Computed values

| Crystal | Space group | Method | Elastic constant C44 [GPa] | ν_VRH | Longitudinal wave velocity of the polycrystalline aggregate [km s⁻¹] | vt (polycrystal) [km s⁻¹] | Debye characteristic temperature from elastic data [K] |
|---|---|---|---|---|---|---|---|
| NiTiV₃Zr | R3m | PET-OMat-S (machine-learned potential) | 50.64 | 0.359 | 5.620 | 2.635 | 356.8 |